Calculated properties

Hg2Zn2Te3Se in C2 (temperature: 300, mass of: Hg, mass: 112.4) was studied in Boltzmann equation in r2SCAN+rVV10, with Hg's mass set to 112.4, where its mean lattice thermal conductivity at 300 K by the Boltzmann equation in r2SCAN, with one element's mass changed equals 1.29 W/(m K), its lattice thermal conductivity in its best direction at 300 K by the Boltzmann equation in r2SCAN, with one element's mass changed equals 1.42 W/(m K), its lattice thermal conductivity in its worst direction at 300 K by the Boltzmann equation in r2SCAN, with one element's mass changed equals 1.23 W/(m K), its ratio of the best direction's lattice thermal conductivity to the worst's at 300 K by the Boltzmann equation in r2SCAN, with one element's mass changed equals 1.15, its mean lattice thermal conductivity with one isotope of each element at 300 K by the Boltzmann equation in r2SCAN, with one element's mass changed equals 1.30 W/(m K) and its mean width of the phonons, as a share of their frequency, at 300 K by the Boltzmann equation in r2SCAN, with one element's mass changed equals 4.52 %. Mg2ZnS3 in Cc (temperature: 300, mass of: Zn, mass: 24.3) was studied in Boltzmann equation in r2SCAN+rVV10, with Zn's mass set to 24.3, where its mean lattice thermal conductivity at 300 K by the Boltzmann equation in r2SCAN, with one element's mass changed equals 27.97 W/(m K), its lattice thermal conductivity in its best direction at 300 K by the Boltzmann equation in r2SCAN, with one element's mass changed equals 29.75 W/(m K), its lattice thermal conductivity in its worst direction at 300 K by the Boltzmann equation in r2SCAN, with one element's mass changed equals 26.20 W/(m K), its ratio of the best direction's lattice thermal conductivity to the worst's at 300 K by the Boltzmann equation in r2SCAN, with one element's mass changed equals 1.14, its mean lattice thermal conductivity with one isotope of each element at 300 K by the Boltzmann equation in r2SCAN, with one element's mass changed equals 29.12 W/(m K) and its mean width of the phonons, as a share of their frequency, at 300 K by the Boltzmann equation in r2SCAN, with one element's mass changed equals 0.69 %. ScAl3N4 in Cm (temperature: 300, mass of: Sc, mass: 88.9) was studied in Boltzmann equation in r2SCAN, with Sc's mass set to 88.9, where its mean lattice thermal conductivity at 300 K by the Boltzmann equation in r2SCAN, with one element's mass changed equals 69.49 W/(m K), its lattice thermal conductivity in its best direction at 300 K by the Boltzmann equation in r2SCAN, with one element's mass changed equals 90.75 W/(m K), its lattice thermal conductivity in its worst direction at 300 K by the Boltzmann equation in r2SCAN, with one element's mass changed equals 58.08 W/(m K), its ratio of the best direction's lattice thermal conductivity to the worst's at 300 K by the Boltzmann equation in r2SCAN, with one element's mass changed equals 1.56, its mean lattice thermal conductivity with one isotope of each element at 300 K by the Boltzmann equation in r2SCAN, with one element's mass changed equals 69.52 W/(m K) and its mean width of the phonons, as a share of their frequency, at 300 K by the Boltzmann equation in r2SCAN, with one element's mass changed equals 0.30 %. Within Boltzmann equation in r2SCAN, with Os's mass set to 101.1, OsSn in P213 (temperature: 300, mass of: Os, mass: 101.1) is found to have a mean lattice thermal conductivity at 300 K by the Boltzmann equation in r2SCAN, with one element's mass changed of 4.43 W/(m K), a lattice thermal conductivity in its best direction at 300 K by the Boltzmann equation in r2SCAN, with one element's mass changed of 4.43 W/(m K), a lattice thermal conductivity in its worst direction at 300 K by the Boltzmann equation in r2SCAN, with one element's mass changed of 4.43 W/(m K), a ratio of the best direction's lattice thermal conductivity to the worst's at 300 K by the Boltzmann equation in r2SCAN, with one element's mass changed of 1.00, a mean lattice thermal conductivity with one isotope of each element at 300 K by the Boltzmann equation in r2SCAN, with one element's mass changed of 4.48 W/(m K) and a mean width of the phonons, as a share of their frequency, at 300 K by the Boltzmann equation in r2SCAN, with one element's mass changed of 1.25 %. KIrSe2 in R-3m (temperature: 300, mass of: K, mass: 133.0) was studied in Boltzmann equation in r2SCAN, with K's mass set to 133, where its mean lattice thermal conductivity at 300 K by the Boltzmann equation in r2SCAN, with one element's mass changed equals 5.70 W/(m K), its lattice thermal conductivity in its best direction at 300 K by the Boltzmann equation in r2SCAN, with one element's mass changed equals 7.60 W/(m K), its lattice thermal conductivity in its worst direction at 300 K by the Boltzmann equation in r2SCAN, with one element's mass changed equals 1.89 W/(m K), its ratio of the best direction's lattice thermal conductivity to the worst's at 300 K by the Boltzmann equation in r2SCAN, with one element's mass changed equals 4.01, its mean lattice thermal conductivity with one isotope of each element at 300 K by the Boltzmann equation in r2SCAN, with one element's mass changed equals 5.91 W/(m K) and its mean width of the phonons, as a share of their frequency, at 300 K by the Boltzmann equation in r2SCAN, with one element's mass changed equals 0.78 %. BiScS3 in P21/m (temperature: 300, mass of: Bi, mass: 121.8) was studied in Boltzmann equation in r2SCAN+D4, with Bi's mass set to 121.8, where its mean lattice thermal conductivity at 300 K by the Boltzmann equation in r2SCAN, with one element's mass changed equals 4.95 W/(m K), its lattice thermal conductivity in its best direction at 300 K by the Boltzmann equation in r2SCAN, with one element's mass changed equals 7.29 W/(m K), its lattice thermal conductivity in its worst direction at 300 K by the Boltzmann equation in r2SCAN, with one element's mass changed equals 1.36 W/(m K), its ratio of the best direction's lattice thermal conductivity to the worst's at 300 K by the Boltzmann equation in r2SCAN, with one element's mass changed equals 5.35, its mean lattice thermal conductivity with one isotope of each element at 300 K by the Boltzmann equation in r2SCAN, with one element's mass changed equals 4.96 W/(m K) and its mean width of the phonons, as a share of their frequency, at 300 K by the Boltzmann equation in r2SCAN, with one element's mass changed equals 1.75 %. Within Boltzmann equation in r2SCAN+rVV10, with Be's mass set to 65.4, CuBe2GaTe4 in I-42m (temperature: 300, mass of: Be, mass: 65.4) is found to have a mean lattice thermal conductivity at 300 K by the Boltzmann equation in r2SCAN, with one element's mass changed of 17.32 W/(m K), a lattice thermal conductivity in its best direction at 300 K by the Boltzmann equation in r2SCAN, with one element's mass changed of 18.05 W/(m K), a lattice thermal conductivity in its worst direction at 300 K by the Boltzmann equation in r2SCAN, with one element's mass changed of 15.86 W/(m K), a ratio of the best direction's lattice thermal conductivity to the worst's at 300 K by the Boltzmann equation in r2SCAN, with one element's mass changed of 1.14, a mean lattice thermal conductivity with one isotope of each element at 300 K by the Boltzmann equation in r2SCAN, with one element's mass changed of 17.92 W/(m K) and a mean width of the phonons, as a share of their frequency, at 300 K by the Boltzmann equation in r2SCAN, with one element's mass changed of 0.57 %. Within Boltzmann equation in r2SCAN, with W's mass set to 127.6, Mn3WO6 in R-3 (temperature: 300, grain: 20, mass of: W, mass: 127.6) (remark: without scattering by spins) is found to have a mean lattice thermal conductivity at 300 K by the Boltzmann equation in r2SCAN, with one element's mass changed of 1.88 W/(m K), a lattice thermal conductivity in its best direction at 300 K by the Boltzmann equation in r2SCAN, with one element's mass changed of 2.00 W/(m K), a lattice thermal conductivity in its worst direction at 300 K by the Boltzmann equation in r2SCAN, with one element's mass changed of 1.62 W/(m K), a ratio of the best direction's lattice thermal conductivity to the worst's at 300 K by the Boltzmann equation in r2SCAN, with one element's mass changed of 1.23, a mean lattice thermal conductivity with one isotope of each element at 300 K by the Boltzmann equation in r2SCAN, with one element's mass changed of 1.88 W/(m K) and a lattice thermal conductivity along a at 300 K by the Boltzmann equation in r2SCAN, with one element's mass changed of 2.00 W/(m K). Within Boltzmann equation in r2SCAN, with Cs's mass set to 300, CsVN2 in Fd-3m (temperature: 300, mass of: Cs, mass: 300.0) is found to have a mean lattice thermal conductivity at 300 K by the Boltzmann equation in r2SCAN, with one element's mass changed of 8.35 W/(m K), a lattice thermal conductivity in its best direction at 300 K by the Boltzmann equation in r2SCAN, with one element's mass changed of 8.35 W/(m K), a lattice thermal conductivity in its worst direction at 300 K by the Boltzmann equation in r2SCAN, with one element's mass changed of 8.35 W/(m K), a ratio of the best direction's lattice thermal conductivity to the worst's at 300 K by the Boltzmann equation in r2SCAN, with one element's mass changed of 1.00, a mean lattice thermal conductivity with one isotope of each element at 300 K by the Boltzmann equation in r2SCAN, with one element's mass changed of 8.36 W/(m K) and a mean width of the phonons, as a share of their frequency, at 300 K by the Boltzmann equation in r2SCAN, with one element's mass changed of 2.30 %. Within Boltzmann equation in r2SCAN, with Mg's mass set to 65.4, MgBe2Te3 in Cc (temperature: 300, mass of: Mg, mass: 65.4) is found to have a mean lattice thermal conductivity at 300 K by the Boltzmann equation in r2SCAN, with one element's mass changed of 10.75 W/(m K), a lattice thermal conductivity in its best direction at 300 K by the Boltzmann equation in r2SCAN, with one element's mass changed of 11.10 W/(m K), a lattice thermal conductivity in its worst direction at 300 K by the Boltzmann equation in r2SCAN, with one element's mass changed of 10.31 W/(m K), a ratio of the best direction's lattice thermal conductivity to the worst's at 300 K by the Boltzmann equation in r2SCAN, with one element's mass changed of 1.08, a mean lattice thermal conductivity with one isotope of each element at 300 K by the Boltzmann equation in r2SCAN, with one element's mass changed of 11.30 W/(m K) and a mean width of the phonons, as a share of their frequency, at 300 K by the Boltzmann equation in r2SCAN, with one element's mass changed of 0.67 %. Within Boltzmann equation in r2SCAN, with Th's mass set to 118.7, half-Heusler ThNiSn (temperature: 300, mass of: Th, mass: 118.7) is found to have a mean lattice thermal conductivity at 300 K by the Boltzmann equation in r2SCAN, with one element's mass changed of 8.08 W/(m K), a lattice thermal conductivity in its best direction at 300 K by the Boltzmann equation in r2SCAN, with one element's mass changed of 8.08 W/(m K), a lattice thermal conductivity in its worst direction at 300 K by the Boltzmann equation in r2SCAN, with one element's mass changed of 8.08 W/(m K), a ratio of the best direction's lattice thermal conductivity to the worst's at 300 K by the Boltzmann equation in r2SCAN, with one element's mass changed of 1.00, a mean lattice thermal conductivity with one isotope of each element at 300 K by the Boltzmann equation in r2SCAN, with one element's mass changed of 8.38 W/(m K) and a mean width of the phonons, as a share of their frequency, at 300 K by the Boltzmann equation in r2SCAN, with one element's mass changed of 0.86 %. Within Boltzmann equation in r2SCAN, with Ga's mass set to 129, Y3GaO6 in Cmc21 (temperature: 300, mass of: Ga, mass: 129.0) is found to have a mean lattice thermal conductivity at 300 K by the Boltzmann equation in r2SCAN, with one element's mass changed of 5.42 W/(m K), a lattice thermal conductivity in its best direction at 300 K by the Boltzmann equation in r2SCAN, with one element's mass changed of 6.58 W/(m K), a lattice thermal conductivity in its worst direction at 300 K by the Boltzmann equation in r2SCAN, with one element's mass changed of 4.18 W/(m K), a ratio of the best direction's lattice thermal conductivity to the worst's at 300 K by the Boltzmann equation in r2SCAN, with one element's mass changed of 1.58, a mean lattice thermal conductivity with one isotope of each element at 300 K by the Boltzmann equation in r2SCAN, with one element's mass changed of 5.44 W/(m K) and a mean width of the phonons, as a share of their frequency, at 300 K by the Boltzmann equation in r2SCAN, with one element's mass changed of 1.81 %. Ga2Ge2S5 in Pna21 (temperature: 300, mass of: Ge, mass: 118.7) was studied in Boltzmann equation in r2SCAN, with Ge's mass set to 118.7, where its mean lattice thermal conductivity at 300 K by the Boltzmann equation in r2SCAN, with one element's mass changed equals 2.69 W/(m K), its lattice thermal conductivity in its best direction at 300 K by the Boltzmann equation in r2SCAN, with one element's mass changed equals 3.12 W/(m K), its lattice thermal conductivity in its worst direction at 300 K by the Boltzmann equation in r2SCAN, with one element's mass changed equals 2.16 W/(m K), its ratio of the best direction's lattice thermal conductivity to the worst's at 300 K by the Boltzmann equation in r2SCAN, with one element's mass changed equals 1.45, its mean lattice thermal conductivity with one isotope of each element at 300 K by the Boltzmann equation in r2SCAN, with one element's mass changed equals 2.74 W/(m K) and its mean width of the phonons, as a share of their frequency, at 300 K by the Boltzmann equation in r2SCAN, with one element's mass changed equals 1.24 %. Y2AgTe in R-3m (temperature: 300, mass of: Ag, mass: 40.0) was studied in Boltzmann equation in r2SCAN, with Ag's mass set to 40 (remark: without scattering by electrons; metallic, and in good metals electrons carry most of the heat; the lattice part leaves out scattering by electrons, so may be too high), where its mean lattice thermal conductivity at 300 K by the Boltzmann equation in r2SCAN, with one element's mass changed equals 3.96 W/(m K), its lattice thermal conductivity in its best direction at 300 K by the Boltzmann equation in r2SCAN, with one element's mass changed equals 4.43 W/(m K), its lattice thermal conductivity in its worst direction at 300 K by the Boltzmann equation in r2SCAN, with one element's mass changed equals 3.73 W/(m K), its ratio of the best direction's lattice thermal conductivity to the worst's at 300 K by the Boltzmann equation in r2SCAN, with one element's mass changed equals 1.19, its mean lattice thermal conductivity with one isotope of each element at 300 K by the Boltzmann equation in r2SCAN, with one element's mass changed equals 3.97 W/(m K) and its lattice thermal conductivity along a at 300 K by the Boltzmann equation in r2SCAN, with one element's mass changed equals 3.73 W/(m K). MgHg2CdTe4 in I-42m (temperature: 300, mass of: Hg, mass: 112.4) was studied in Boltzmann equation in r2SCAN, with Hg's mass set to 112.4, where its mean lattice thermal conductivity at 300 K by the Boltzmann equation in r2SCAN, with one element's mass changed equals 1.08 W/(m K), its lattice thermal conductivity in its best direction at 300 K by the Boltzmann equation in r2SCAN, with one element's mass changed equals 1.12 W/(m K), its lattice thermal conductivity in its worst direction at 300 K by the Boltzmann equation in r2SCAN, with one element's mass changed equals 0.99 W/(m K), its ratio of the best direction's lattice thermal conductivity to the worst's at 300 K by the Boltzmann equation in r2SCAN, with one element's mass changed equals 1.13, its mean lattice thermal conductivity with one isotope of each element at 300 K by the Boltzmann equation in r2SCAN, with one element's mass changed equals 1.08 W/(m K) and its mean width of the phonons, as a share of their frequency, at 300 K by the Boltzmann equation in r2SCAN, with one element's mass changed equals 4.49 %. Mg4Te3Se in P-4m2 (temperature: 300, mass of: Mg, mass: 65.4) was studied in Boltzmann equation in r2SCAN+rVV10, with Mg's mass set to 65.4, where its mean lattice thermal conductivity at 300 K by the Boltzmann equation in r2SCAN, with one element's mass changed equals 8.21 W/(m K), its lattice thermal conductivity in its best direction at 300 K by the Boltzmann equation in r2SCAN, with one element's mass changed equals 8.70 W/(m K), its lattice thermal conductivity in its worst direction at 300 K by the Boltzmann equation in r2SCAN, with one element's mass changed equals 7.24 W/(m K), its ratio of the best direction's lattice thermal conductivity to the worst's at 300 K by the Boltzmann equation in r2SCAN, with one element's mass changed equals 1.20, its mean lattice thermal conductivity with one isotope of each element at 300 K by the Boltzmann equation in r2SCAN, with one element's mass changed equals 8.49 W/(m K) and its mean width of the phonons, as a share of their frequency, at 300 K by the Boltzmann equation in r2SCAN, with one element's mass changed equals 1.07 %. Within Boltzmann equation in r2SCAN, with In's mass set to 27, LuInO3 in Ibca (temperature: 300, mass of: In, mass: 27.0) is found to have a mean lattice thermal conductivity at 300 K by the Boltzmann equation in r2SCAN, with one element's mass changed of 10.32 W/(m K), a lattice thermal conductivity in its best direction at 300 K by the Boltzmann equation in r2SCAN, with one element's mass changed of 11.21 W/(m K), a lattice thermal conductivity in its worst direction at 300 K by the Boltzmann equation in r2SCAN, with one element's mass changed of 8.70 W/(m K), a ratio of the best direction's lattice thermal conductivity to the worst's at 300 K by the Boltzmann equation in r2SCAN, with one element's mass changed of 1.29, a mean lattice thermal conductivity with one isotope of each element at 300 K by the Boltzmann equation in r2SCAN, with one element's mass changed of 10.33 W/(m K) and a mean width of the phonons, as a share of their frequency, at 300 K by the Boltzmann equation in r2SCAN, with one element's mass changed of 1.51 %. Ca(N3)2 in Fddd (temperature: 300, grain: 50, mass of: Ca, mass: 87.6) was studied in Boltzmann equation in r2SCAN, with Ca's mass set to 87.6, where its mean lattice thermal conductivity at 300 K by the Boltzmann equation in r2SCAN, with one element's mass changed equals 2.16 W/(m K), its lattice thermal conductivity in its best direction at 300 K by the Boltzmann equation in r2SCAN, with one element's mass changed equals 2.53 W/(m K), its lattice thermal conductivity in its worst direction at 300 K by the Boltzmann equation in r2SCAN, with one element's mass changed equals 1.63 W/(m K), its ratio of the best direction's lattice thermal conductivity to the worst's at 300 K by the Boltzmann equation in r2SCAN, with one element's mass changed equals 1.55, its mean lattice thermal conductivity with one isotope of each element at 300 K by the Boltzmann equation in r2SCAN, with one element's mass changed equals 2.16 W/(m K) and its mean width of the phonons, as a share of their frequency, at 300 K by the Boltzmann equation in r2SCAN, with one element's mass changed equals 5.20 %. ZnIn3AsSe4 in P1 (temperature: 300, mass of: Zn, mass: 300.0) was studied in Boltzmann equation in r2SCAN, with Zn's mass set to 300, where its mean lattice thermal conductivity at 300 K by the Boltzmann equation in r2SCAN, with one element's mass changed equals 3.67 W/(m K), its lattice thermal conductivity in its best direction at 300 K by the Boltzmann equation in r2SCAN, with one element's mass changed equals 4.01 W/(m K), its lattice thermal conductivity in its worst direction at 300 K by the Boltzmann equation in r2SCAN, with one element's mass changed equals 3.23 W/(m K), its ratio of the best direction's lattice thermal conductivity to the worst's at 300 K by the Boltzmann equation in r2SCAN, with one element's mass changed equals 1.24, its mean lattice thermal conductivity with one isotope of each element at 300 K by the Boltzmann equation in r2SCAN, with one element's mass changed equals 3.78 W/(m K) and its mean width of the phonons, as a share of their frequency, at 300 K by the Boltzmann equation in r2SCAN, with one element's mass changed equals 1.11 %. Within Boltzmann equation in r2SCAN, with Ag's mass set to 6.9, Ag2CdGeS4 in Pmn21 (temperature: 300, mass of: Ag, mass: 6.9) is found to have a mean lattice thermal conductivity at 300 K by the Boltzmann equation in r2SCAN, with one element's mass changed of 1.63 W/(m K), a lattice thermal conductivity in its best direction at 300 K by the Boltzmann equation in r2SCAN, with one element's mass changed of 1.95 W/(m K), a lattice thermal conductivity in its worst direction at 300 K by the Boltzmann equation in r2SCAN, with one element's mass changed of 1.19 W/(m K), a ratio of the best direction's lattice thermal conductivity to the worst's at 300 K by the Boltzmann equation in r2SCAN, with one element's mass changed of 1.63, a mean lattice thermal conductivity with one isotope of each element at 300 K by the Boltzmann equation in r2SCAN, with one element's mass changed of 1.64 W/(m K) and a mean width of the phonons, as a share of their frequency, at 300 K by the Boltzmann equation in r2SCAN, with one element's mass changed of 6.21 %. Cd2Si2SbAs3 in C2 (temperature: 300, mass of: Cd, mass: 65.4) was studied in Boltzmann equation in r2SCAN, with Cd's mass set to 65.4, where its mean lattice thermal conductivity at 300 K by the Boltzmann equation in r2SCAN, with one element's mass changed equals 7.53 W/(m K), its lattice thermal conductivity in its best direction at 300 K by the Boltzmann equation in r2SCAN, with one element's mass changed equals 8.18 W/(m K), its lattice thermal conductivity in its worst direction at 300 K by the Boltzmann equation in r2SCAN, with one element's mass changed equals 7.06 W/(m K), its ratio of the best direction's lattice thermal conductivity to the worst's at 300 K by the Boltzmann equation in r2SCAN, with one element's mass changed equals 1.16, its mean lattice thermal conductivity with one isotope of each element at 300 K by the Boltzmann equation in r2SCAN, with one element's mass changed equals 7.61 W/(m K) and its mean width of the phonons, as a share of their frequency, at 300 K by the Boltzmann equation in r2SCAN, with one element's mass changed equals 0.93 %. CaHgO2 in R-3m (temperature: 300, mass of: Hg, mass: 40.0) was studied in Boltzmann equation in r2SCAN, with Hg's mass set to 40, where its mean lattice thermal conductivity at 300 K by the Boltzmann equation in r2SCAN, with one element's mass changed equals 21.45 W/(m K), its lattice thermal conductivity in its best direction at 300 K by the Boltzmann equation in r2SCAN, with one element's mass changed equals 27.51 W/(m K), its lattice thermal conductivity in its worst direction at 300 K by the Boltzmann equation in r2SCAN, with one element's mass changed equals 18.41 W/(m K), its ratio of the best direction's lattice thermal conductivity to the worst's at 300 K by the Boltzmann equation in r2SCAN, with one element's mass changed equals 1.49, its mean lattice thermal conductivity with one isotope of each element at 300 K by the Boltzmann equation in r2SCAN, with one element's mass changed equals 21.69 W/(m K) and its mean width of the phonons, as a share of their frequency, at 300 K by the Boltzmann equation in r2SCAN, with one element's mass changed equals 1.51 %. Within Boltzmann equation in r2SCAN, with Ba's mass set to 87.6, Ba3Ga4O9 in P-1 (temperature: 300, mass of: Ba, mass: 87.6) is found to have a mean lattice thermal conductivity at 300 K by the Boltzmann equation in r2SCAN, with one element's mass changed of 1.70 W/(m K), a lattice thermal conductivity in its best direction at 300 K by the Boltzmann equation in r2SCAN, with one element's mass changed of 1.94 W/(m K), a lattice thermal conductivity in its worst direction at 300 K by the Boltzmann equation in r2SCAN, with one element's mass changed of 1.55 W/(m K), a ratio of the best direction's lattice thermal conductivity to the worst's at 300 K by the Boltzmann equation in r2SCAN, with one element's mass changed of 1.25, a mean lattice thermal conductivity with one isotope of each element at 300 K by the Boltzmann equation in r2SCAN, with one element's mass changed of 1.70 W/(m K) and a mean width of the phonons, as a share of their frequency, at 300 K by the Boltzmann equation in r2SCAN, with one element's mass changed of 3.17 %. Within Boltzmann equation in r2SCAN+rVV10, with Mg's mass set to 112.4, MgBeTe2 in I-42d (temperature: 300, mass of: Mg, mass: 112.4) is found to have a mean lattice thermal conductivity at 300 K by the Boltzmann equation in r2SCAN, with one element's mass changed of 7.34 W/(m K), a lattice thermal conductivity in its best direction at 300 K by the Boltzmann equation in r2SCAN, with one element's mass changed of 7.76 W/(m K), a lattice thermal conductivity in its worst direction at 300 K by the Boltzmann equation in r2SCAN, with one element's mass changed of 6.49 W/(m K), a ratio of the best direction's lattice thermal conductivity to the worst's at 300 K by the Boltzmann equation in r2SCAN, with one element's mass changed of 1.19, a mean lattice thermal conductivity with one isotope of each element at 300 K by the Boltzmann equation in r2SCAN, with one element's mass changed of 7.70 W/(m K) and a mean width of the phonons, as a share of their frequency, at 300 K by the Boltzmann equation in r2SCAN, with one element's mass changed of 0.70 %.